Calculated properties

[MACE-MPA-0 (machine-learned potential)] Co3Cu3Pt2 (P4mm, No. 99): elastic stiffness coefficient c44 = 102.0 GPa, Hill-averaged Poisson ratio = 0.304